rev-vdW-DF2 run on transition-state structure for N diffusing into CoSi(100) (Co/Si termination), end states: most stable surface site and most stable subsurface site down to 2.15 Å, moving atom: the most weakly adsorbed of 8 N per cell (10.3 nm⁻²), others remain adsorbed (remark: a whole plane shifted sideways, so it may depend on the slab's size; the saddle leads to a state with a displaced host atom) finished: Δz of N from the topmost clean-surface atoms (positive outward) = 0.73 Å, minimum N–Si interatomic distance = 1.68 Å, minimum N–Co interatomic distance = 1.89 Å, distance between N and its nearest N neighbour in the adsorbed layer = 2.53 Å, QTAIM charge of N = -1.87 e
rev-vdW-DF2 run on N penetration TS at Al3Ti(110) (Al-terminated), 1.4 N atoms per nm², between the lowest-energy site up to 2.15 Å below the surface and the lowest-energy site 2.15–5 Å below it finished: Δz of N from the topmost clean-surface atoms (positive outward) = -4.06 Å, minimum N–Ti interatomic distance = 1.86 Å, minimum N–Al interatomic distance = 1.87 Å, QTAIM charge of N = -2.15 e